Calculated properties

| crystal | space group | system | functional | remark | result |
|---|---|---|---|---|---|
| iron monosilicide | Pm-3m, cubic | osmium at the iron position, 12.5% Os doping | HSE | - | density of states within about 0.4 eV of the Fermi level 0.072 states/eV per atom |
| PtSeTe | C2/m, monoclinic | neutral vacancy on the selenium sublattice, supercell size: 36 atoms | HISS | - | density of states within about 0.4 eV of the Fermi level 0.221 states/eV per atom |
| AgNi5Te8 (silver nickel telluride) | I-4m2, tetragonal | neutral vacancy on the nickel sublattice (6-fold site), supercell size: 28 atoms | HSE | - | density of states within about 0.4 eV of the Fermi level 0.485 states/eV per atom |
| Y3Al2 | P4/mbm | neutral Y vacancy (6-fold site), 30-atom cell | HSE | - | density of states within about 0.4 eV of the Fermi level 0.848 states/eV per atom |
| Sc-Rh-Cu compound ScRhCu4 | F-43m, cubic | neutral scandium-on-rhodium antisite, supercell size: 24 atoms | WC | - | density of states within about 0.4 eV of the Fermi level 0.629 states/eV per atom |
| Co2AuCu3Sn6 | P312 | - | r²SCAN | - | density of states within about 0.4 eV of the Fermi level 0.460 states/eV per atom |
| alpha′-Ag3In | Pm-3m | Ni substituting for Ag, 16.7% Ni | r²SCAN | - | density of states within about 0.4 eV of the Fermi level 0.373 states/eV per atom |
| B2 RuAl | Pm-3m | Mo substituting for Ru, 1 in 16 | HSE12s | - | density of states within about 0.4 eV of the Fermi level 0.383 states/eV per atom |
| Cu4GaP10 (copper gallium phosphide) | R3m, rhombohedral | neutral vacancy on the phosphorus sublattice (site 2 of 4), supercell size: 30 atoms | MS-PBEl | - | density of states within about 0.4 eV of the Fermi level 0.236 states/eV per atom |
| Mn2AlSi (manganese aluminum silicide) | P4/mmm, tetragonal | arsenic at the silicon position, 1 of 8 replaced | r²SCAN | - | density of states within about 0.4 eV of the Fermi level 0.735 states/eV per atom; spin polarisation near the Fermi level -78.29 %; net spin moment of the cell 20.73 μB; largest spin moment on one atom 1.444 μB |
| EuFeO3 | Pnma | - | GGA-PBEsol | not the ground state | density of states within about 0.4 eV of the Fermi level 1.769 states/eV per atom; spin polarisation near the Fermi level 58.67 %; largest spin moment on one atom 6.343 μB |
| Mg-In compound Mg7In | C2/m, monoclinic | - | r²SCAN | - | density of states within about 0.4 eV of the Fermi level 0.384 states/eV per atom |
| TaMo2S3Se3 | Cm | neutral Ta-on-Mo antisite (next to 1 S and 5 Se), 27-atom cell | HSE06+D3(BJ) | - | density of states within about 0.4 eV of the Fermi level 0.320 states/eV per atom |
| ZrTiN (zirconium titanium nitride) | C2/m, monoclinic | - | vdW-DF2 | - | density of states within about 0.4 eV of the Fermi level 0.781 states/eV per atom |
| Fe-Pt-Ni compound Fe7PtNi6 | P4/mmm, tetragonal | cobalt at the nickel position (site 2 of 3), 16.7% Co doping | WC | - | density of states within about 0.4 eV of the Fermi level 0.939 states/eV per atom; spin polarisation near the Fermi level -30.08 %; net spin moment of the cell 23.07 μB; largest spin moment on one atom 2.638 μB |
| Ti5CN4 | I4/mmm, tetragonal | neutral vacancy on the titanium sublattice (next to 4 C and 2 N), supercell size: 50 atoms | DFT-LDA | - | density of states within about 0.4 eV of the Fermi level 0.357 states/eV per atom |
| Sc2Cr2CSi2 | C2/m, monoclinic | neutral chromium-on-scandium antisite, supercell size: 28 atoms | mBEEF | doubtful | density of states within about 0.4 eV of the Fermi level 0.461 states/eV per atom; spin polarisation near the Fermi level 8.13 %; net spin moment of the cell 2.856 μB; largest spin moment on one atom 3.336 μB |
| niobium(IV) selenide | P63/mmc, hexagonal | lutetium at the niobium position (site 2 of 2), 1 of 12 replaced | r2SCAN+D3(BJ)-ATM | - | density of states within about 0.4 eV of the Fermi level 0.569 states/eV per atom |
| A15 Nb3Ir | - | gallium at the iridium position, 12.5% Ga doping | r²SCAN | - | density of states within about 0.4 eV of the Fermi level 0.716 states/eV per atom |
| Nb-Au compound Nb13Au3 | Amm2, orthorhombic | neutral gold-on-niobium antisite (site 2 of 7), supercell size: 32 atoms | r²SCAN | - | density of states within about 0.4 eV of the Fermi level 0.814 states/eV per atom |
| Ca4MgGa3 | P4/mmm | neutral Ga vacancy (site 3 of 3), 32-atom cell | GGA-PBEsol | - | density of states within about 0.4 eV of the Fermi level 0.554 states/eV per atom |
| Hf4Zr4C7N | Cm | neutral C vacancy (site 3 of 7), 48-atom cell | HSE | - | density of states within about 0.4 eV of the Fermi level 0.155 states/eV per atom |
| Ti-Co-Ni-Cu compound TiCoNiCu | Pmmm, orthorhombic | gold at the copper position, 1 of 8 replaced | WC | - | density of states within about 0.4 eV of the Fermi level 0.473 states/eV per atom |
| Pd-Cu-In compound PdCuIn4 | I422, tetragonal | - | GGA-PBEsol | - | density of states within about 0.4 eV of the Fermi level 0.387 states/eV per atom |
| MgScNi4 | F-43m | neutral Sc-on-Ni antisite, 24-atom cell | GGA-PBEsol | - | density of states within about 0.4 eV of the Fermi level 0.720 states/eV per atom |
| Ir-Al compound IrAl5 | I4/mcm, tetragonal | neutral krypton interstitial, supercell size: 24 atoms | r2SCAN+SOC | - | density of states within about 0.4 eV of the Fermi level 0.231 states/eV per atom |
| Mg-Ag-Ga compound MgAg3Ga3 | R-3, rhombohedral | - | HSE12s | - | density of states within about 0.4 eV of the Fermi level 0.210 states/eV per atom |
| Ca-Mg-Ir compound CaMg4Ir | Pmma, orthorhombic | neutral vacancy on the iridium sublattice, supercell size: 24 atoms | HSE | - | density of states within about 0.4 eV of the Fermi level 0.450 states/eV per atom |
| Ge2BiInTe5 | P3m1, trigonal | neutral germanium-on-indium antisite, supercell size: 36 atoms | rVV10 | - | density of states within about 0.4 eV of the Fermi level 0.295 states/eV per atom |
| BaIrPtS6 (barium iridium platinum sulfide) | P312, trigonal | - | DFT-LDA | - | density of states within about 0.4 eV of the Fermi level 0.826 states/eV per atom |
| La-Ir-Al compound LaIrAl6 | P4/mmm, tetragonal | - | TM | - | density of states within about 0.4 eV of the Fermi level 0.329 states/eV per atom |
| Cu2HgSnSe4 | Amm2 | - | optB88-vdW | - | density of states within about 0.4 eV of the Fermi level 0.325 states/eV per atom |